Computed values

## thallium bismuth ditelluride, slab cut parallel to the (11-20) plane, t ≈ 11 Å, outermost Bi atoms replaced with Sc
DFT-PBE results
electron affinity χ: 3.94 eV

## Si3C in No. 12, boron replacing carbon (BC), doped with 25% boron
GFN1-xTB (tight binding) results
density of electronic states g(E) within roughly 0.4 eV on either side of the Fermi level: 0.179 states/eV per atom

## HfTiSi2 in Pmc21, (010) surface, 15.3 Å film
DFT-PBEsol results
E_surf: 2.64 J m-2

## wurtzite Si0.5Ge0.5 in No. 186
HSE06@PBE results
computed energy gap: 0.97 eV
observed: Si0.5Ge0.5 (alloy, amorphous): optical gap 1.45 eV (film, hydrogenated a-Si,Ge:H, about 50 at.% Ge, glow discharge, Tauc plot)

## CoFe in C2/m, (100) surface, 12.7 Å film
DFT-PBE results
average nearest-neighbour interatomic distance: 2.419 angstrom
slab thickness d between the centres of the outermost atoms: 11.31 angstrom
min. internuclear distance: 2.377 angstrom

## MgScGaO4 in R3m
DFT-PBE results
C33: 226.9 GPa
C44: 74.18 GPa
Poisson's ratio (Hill): 0.311
polycrystalline longitudinal elastic wave velocity v_l: 7.695 km s⁻¹
polycrystalline shear wave velocity: 4.029 km s⁻¹
elastic Debye temperature θ_D: 592.6 K

## CoNiPt6Si8 in No. 8
DFT-r2SCAN results
V/N: 14.2 A^3/atom

## Pb4SSe3 in Pmm2
rev-vdW-DF2 results
lattice parameter a: 4.325 angstrom
lattice parameter b: 12.26 angstrom
unit-cell parameter c: 4.329 angstrom

## rosiaite-type calcium metaantimonate, (11-20) slab, thickness t = 10.6 Å
DFT-r2SCAN results
average nearest-neighbour interatomic distance: 1.992 angstrom
slab thickness d between the centres of the outermost atoms: 9.835 angstrom
min. internuclear distance: 1.849 angstrom

## CoCu2 in No. 139, (100) slab, thickness t = 4.9 Å
DFT-PBEsol results
E_surf: 2.09 J m-2

## Co2FeAl in Fm-3m, Mn substituting for Fe, 1 in 8
DFT-PBE results
density of electronic states g(E) within roughly 0.4 eV on either side of the Fermi level: 0.411 states/eV per atom
net μ_spin per cell: 38.99 Bohr magnetons
maximum atom-resolved spin moment: 2.944 Bohr magnetons

## ordered Ta0.25Nb0.75Ru in No. 65, (010) slab, thickness t = 5.9 Å
DFT-PBEsol results
average nearest-neighbour interatomic distance: 2.593 angstrom
slab thickness d between the centres of the outermost atoms: 5.103 angstrom
min. internuclear distance: 2.552 angstrom

## YAl3O6 in No. 146, neutral oxygen vacancy defect (VO) (4-fold site), 40 atoms per supercell, pure elements as reference
SevenNet-0 (machine-learned potential) results
E_f: 7.16 eV

## nickel trialuminide in No. 166, (11-20) slab, thickness t = 5.7 Å
DFT-PBE results
density of electronic states g(E) within roughly 0.2 eV on either side of the Fermi level: 0.471 states/eV per atom

## AuCrO2 in No. 166, zinc replacing gold (ZnAu), doped with 25% zinc
DFT-PBE results
remark: doubtful: the moment doesn't fit the electron count, so bands are partly filled on this k-mesh
net μ_spin per cell: 11.29 Bohr magnetons
maximum atom-resolved spin moment: 2.785 Bohr magnetons

## Ge2Sb4SeTe7 in No. 8
DFT (LDA) results
E_f: -0.10 eV/atom

## ZrPtSi2 in No. 51, neutral platinum vacancy defect (VPt), 32 atoms per supercell, pure elements as reference
DFT (LDA) results
E_f: 2.08 eV

## CaZn2As2 in P-3m1, (10-11) surface, 9.7 Å film
DFT-PBE results
computed energy gap: 0.77 eV

## hexagonal Ge2Sb2Te5 in P-3m1, Pb substituting for Sb, 1 in 8
rVV10 results
remark: doubtful
substitutional energy: -0.43 eV

## BST 50/50 in No. 160, neutral oxygen vacancy defect (VO) (6-fold site), 30 atoms per supercell, pure elements as reference
RPBE results
remark: doubtful: it includes the strain energy of another functional's geometry
E_f: 5.07 eV

## Ta2NbIr in No. 225, (110) slab, thickness t = 4.5 Å
DFT-PBEsol results
density of electronic states g(E) within roughly 0.2 eV on either side of the Fermi level: 1.057 states/eV per atom

## WTiO4 in No. 119, (100) slab, thickness t = 7.7 Å
DFT-r2SCAN results
remark: doubtful
density of electronic states g(E) within roughly 0.2 eV on either side of the Fermi level: 0.119 states/eV per atom

## ThRhAl in No. 157, neutral interstitial boron atom (B_i), 27 atoms per supercell, pure elements as reference
DFT-PBEsol results
E_f: 1.31 eV

## CaBiS2F in No. 129, two-dimensional crystal, layer count 2
PBE+D3(BJ) results
remark: doubtful: the k-points may have missed a band edge, or a crossing of bands
computed minimum direct band gap: 0.557 eV

## ordered PtGe0.5Si0.5 in No. 11
DFT-PBE results
V/N: 16.2 A^3/atom

## LiBiSeTe in No. 31
DFT (LDA) results
computed energy gap: 0.72 eV

## WMoS2Se2 in No. 187, antimony replacing tungsten (SbW), 1 in every 4 substituted
PBE+D3(BJ) results
substitutional energy: 4.70 eV

## AuCuSn2 in No. 187, (11-20) slab, thickness t = 4.2 Å
DFT-r2SCAN results
remark: doubtful: it includes the strain energy of another functional's geometry
E_surf: 0.72 J m-2

## CaMoS2Cl in No. 119, (100) slab, thickness t = 3.8 Å
DFT-PBE results
work function: 4.54 eV

## SnSi3C2Ge2 in No. 156
PET-OMat-S (machine-learned potential) results
isotropic shear modulus μ (Hill approximation): 36.51 GPa
Hill Young's modulus E_H: 96.88 GPa
C11: 154.0 GPa
C12: 56.02 GPa
C13: 53.92 GPa
C33: 209.9 GPa

## Pt3Au in No. 15, (001) slab, thickness t = 6.9 Å
DFT-PBE results
density of electronic states g(E) within roughly 0.2 eV on either side of the Fermi level: 1.593 states/eV per atom

## face-centered cubic nickel, (110) slab, thickness t = 6.1 Å
MACE-MPA-0 (machine-learned potential) results
E_surf: 3.04 J m-2
observed: Ni (Fm-3m): mean surface energy 1.82 J/m²